Simulation summary

Q: What does r²SCAN on HSE06 geometries give for a vacant O site complexed with a Si dopant on a Hf site (VO–SiHf) in o-HfO₂ [Pca2₁] (charge -3, spin 1/2, on the O site with 3 Hf at a mean 2.10 Å, about C1 symmetry, nucleus: Hf with 6 O at 2.08 to 2.76 Å and 1 Si at 2.59 Å, 2.59 Å from the atom with the most spin) (remark: hardly checked against measurements for such a metal; the electron may be partly the host's own; the orbital term is left out, and may be large; the isotropic part lacks core polarization)?
A: The isotropic ¹⁷⁷Hf hyperfine coupling a is -41.8 MHz and the axial ¹⁷⁷Hf hyperfine coupling b (A∥ = a + 2b) is -4.39 MHz.